- W₇Ir (space group C2/m): SCAN+rVV10 (remark: doubtful: it includes the strain energy of another functional's geometry) formation enthalpy 0.06 eV/atom
- PbCd₂Se₃ (space group Imm2): PET-OMAD-S (machine-learned potential) formation enthalpy -0.46 eV/atom
- WVGe₂Si₂ (space group Amm2): LDA (remark: doubtful: it includes the strain energy of another functional's geometry) formation enthalpy -0.27 eV/atom
- CaZr₂Ru₂ (space group I4/mmm): r2SCAN+rVV10 formation enthalpy -0.21 eV/atom
- ordered PbSe₀.₅Te₀.₅ (space group P4/nmm): r2SCAN+SOC (remark: doubtful: it includes the strain energy of another functional's geometry) formation enthalpy -0.52 eV/atom
- ordered SnPtS₁.₅Se₂.₅ (space group Pm): rVV10 formation enthalpy -0.40 eV/atom
- ordered Zr₀.₅Ti₀.₅Fe₂ (space group F4̄3m): SevenNet-0 (machine-learned potential) formation enthalpy -0.35 eV/atom
- KIrSe2 (space group R3m): LDA (remark: doubtful: it includes the strain energy of another functional's geometry) formation enthalpy -0.63 eV/atom
- VSiC₂ (space group R3m): RPA@r2SCAN formation enthalpy 0.09 eV/atom
- P₄Te₃ (space group R3̄m): PET-OMAD-S (machine-learned potential) formation enthalpy 0.16 eV/atom
- LaCu₂BiO₂Se₂ (space group P4mm): HSE06 formation enthalpy -1.44 eV/atom
- BaAu3Ga2 (space group P6/mmm): MACE-MPA-0 (machine-learned potential) formation enthalpy -0.47 eV/atom